{"formula": "gaseous SO2", "case": "name: sulfur dioxide", "xc": "ωB97X-D3(BJ)", "central atom–ligand distance d(S–O) [Å]": 1.430, "angle between two S–O bonds [deg]": 119}
{"formula": "gaseous SOF3⁺", "case": "singlet, cation of: trifluorooxosulfur", "xc": "ωB97X-D3(BJ)", "sulfur–oxygen distance [Å]": 1.378, "central atom–ligand distance d(S–F) [Å]": 1.484, "angle between two S–F bonds [deg]": 101, "F–S–O angle [deg]": 117}
{"formula": "gaseous SOBr2⁻", "case": "doublet, anion of: thionyl bromide", "xc": "ωB97X-D3(BJ)", "sulfur–oxygen distance [Å]": 1.461, "central atom–ligand distance d(S–Br) [Å]": 2.547, "angle between two S–Br bonds [deg]": 159, "Br–S–O angle [deg]": 101}